At the DFT-LDA level, FeCoNi2B4 (space group Pmm2) (Pmm2 order with 60% unlike pairs) shows a net magnetization of 0.18 μ_B/atom. When unstrained V4GaS8 (F-43m) is measured, the saturation moment per atom is 0.062 μB. According to r2SCAN meta-GGA, lacunar spinel V4GaS8 (space group F-43m) (+2.4% axial strain in the [001] direction) has a net magnetization of 0.39 μ_B/atom.